Calculated properties

[r2SCAN+rVV10] α-In2Se3-type monolayer of Al2SSe2 (S-Al-Se-Al-Se from the bottom), polar structure (tetrahedral metal below), homogeneous reversal with the lattice fixed, starting from tetrahedral metal below and octahedral above, s is the all-atom path length (remark: not checked against measurements): electric potential of the vacuum above relative to the vacuum below at s = 0.35 Å = -2.00 V, electric potential of the vacuum above relative to the vacuum below at s = 0.69 Å = -1.85 V, electric potential of the vacuum above relative to the vacuum below at s = 1.05 Å = -1.63 V, electric potential of the vacuum above relative to the vacuum below at s = 1.4 Å = -1.31 V, electric potential of the vacuum above relative to the vacuum below at s = 1.75 Å = -0.91 V, electric potential of the vacuum above relative to the vacuum below at s = 2.12 Å = -0.40 V